Calculated properties

Compound  Case  Method  Remark  Result
adsorbed HCOOH → adsorbed HCOO + adsorbed H on Ru(0001) bearing 1.9 adsorbed chd per nm²  1.59 nm² cell, chd: 1,3-cyclohexadiene  r2SCAN+rVV10//rev-vdW-DF2  the same calculation in rev-vdW-DF2 missed its lab check on clean surfaces' barriers; any barrier to entering the layer is left out  E_TS relative to the gas-phase reactant -0.71 eV
reaction Rh(acac)(cod)* → Rh(acac)* + cod* on Rh(111) precovered with 5.7 NH per nm²  1.57 nm² cell, acac: acetylacetonate, cod: 1,5-cyclooctadiene  RPBE//rev-vdW-DF2  any barrier to entering the layer is left out; only an estimate, as no saddle converged  E_TS relative to the gas-phase reactant 2.91 eV
SiH₃N(CH₃)₂* dissociation to SiH₂N(CH₃)₂* + H* on the (10-12) face of Si-terminated TaSi₂ carrying 7.9 CH₃O per nm²  simulation cell of 1.53 nm² in the surface plane  RPBE//rev-vdW-DF2  the layer has a lower arrangement that the search missed; the surface itself rearranges; counts from the reactant's rearranged layer; the top may be too high, as its layer is in a higher form than the reactant's; the search may have missed a lower arrangement of the layer; may include a further rebuilding of the surface  E_TS relative to the gas-phase reactant 2.95 eV
the reaction Si2Cl6* → SiCl2SiCl3* + Cl* on Ni/Si-terminated NiSi(111) precovered with 1.7 CH2CHCH2 per nm²  1.16 nm² cell  RPBE//rev-vdW-DF2  -  E_TS relative to the gas-phase reactant 1.58 eV; transition-state destabilisation relative to the clean surface, both energies referenced to the gas (positive = less stable) 0.31 eV